Calculated properties

At the level of a mean-field microkinetic model on r²SCAN+rVV10//rev-vdW-DF2 (worse than guessing on published processes), thermal ALD of Ru on Ru(101̄5) using Ru(dmbd)(CO)₃ and O₂ (doses: 10 Pa for 2 s then 100 Pa for 10 s, with 5 s purges, dmbd: 2,3-dimethylbutadiene) (remark: this model missed its lab check; every site acts as a step edge in the model; the precursor already loosens a ligand as it lands; the model has no sink for the precursor's carbon, so any that stays limits growth; saturation is unsure, as dense layers rebuild the surface; self-limited growth, with solid RuO2 favoured; the cycles swing, perhaps falsely, and their mean is taken) shows a net Ru deposition per ALD cycle at 200 °C of 2.1 atoms/nm².

At the r2SCAN meta-GGA level, a Zn atom (bonded to 4 O; 2.53 Å from the defect) at an O vacancy (charge +2; the missing O was bonded to 4 Zn; nearest metals Zn at 2.1 Å, Zn at 2.4 Å, Zn at 2.5 Å, Zn at 2.5 Å and Zn at 3.0 Å) in amorphous Ga-Zn oxide (Ga:Zn = 1:5) (remark: not checked against measurements; a learned potential made the glass; without the cell's charged background, about 0.2 eV higher per unit of positive charge; with the core hole its sign may differ) shows an initial-state Zn 1s core-level binding energy shift relative to the Zn average in the defect-free film of 0.57 eV and a defect-induced initial-state shift in the Zn 1s binding energy of the same atom of 0.64 eV.

According to PBEsol on HSE06 geometries, Mg on Al's site next to Si on Al's site in wurtzite AlN (P63mc) (charge +1, spin 1/2, about C1 symmetry) has a total aluminum spin population of 0.02 electrons, a total magnesium spin population of 0.02 electrons, a total nitrogen spin population of 0.97 electrons and a total silicon spin population of 0.00 electrons.

At the r2SCAN meta-GGA level, palladium monosilicide (Pnma) (MnP-type structure, axes b < a < c, in shear on (001) along [010], other stresses relaxed) (remark: the structure may change to another form before the highest stress; past the first instability in r2SCAN) shows a lowest phonon frequency at 17.5% shear strain (small-supercell wavevectors, translational modes excluded, negative if imaginary) of -0.24 THz, a lowest phonon frequency at 21% shear strain (small-supercell wavevectors, translational modes excluded, negative if imaginary) of -1.14 THz and a lowest phonon frequency at 24.5% shear strain (small-supercell wavevectors, translational modes excluded, negative if imaginary) of -1.70 THz.